DFT results

* ordered Hg0.5Cd0.25Zn0.25S in P-4: r2SCAN E_form -0.54 eV atom⁻¹
* Cd2Ni(BF4)2F6 in P-3: r2SCAN+rVV10 E_form -2.56 eV atom⁻¹
* Zr37N38 in R-3: r2SCAN E_form -1.93 eV atom⁻¹
* RbAc6P5Te2 in R-3m: HSE06 E_form -1.68 eV atom⁻¹